DFT results

Hf6TeSe3 (space group Amm2), +1.5% biaxial strain in the (001) plane by MVS → average DOS within approximately ±0.2 eV of the Fermi level 0.306 states/eV per atom
Re₃S₅Se (space group P3m1, no. 156) by HSE06+D3(BJ) → average DOS within approximately ±0.2 eV of the Fermi level 0.639 states/eV per atom